Simulation summary

We ran PBEsol on the (001) surface of Na2Li2IrO4 in C2/m (12.0 Å film) and found that its E_vac − E_CBM is 2.57 eV.
When a slab model of the (100) surface of PtSiS (thickness of about 9 Å, with substitution of the outermost S by Se) is calculated with N12-SX, the E_vac − E_CBM is 4.37 eV.
We ran WC on ordered PbS0.25Se0.75(100) in P21/m (8.6-Å-thick slab) and found that its E_vac − E_CBM is 3.52 eV.
When LiBaBi(100) in P4/nmm (10.0-Å-thick slab) is calculated with r2SCAN, the E_vac − E_CBM is 2.25 eV.